Formula & Space group & Functional & Volume [Å^3/atom] \\
\hline
Ni2AgCu4 & No. 44 & PET-OMat-S (machine-learned potential) & 12.3 \\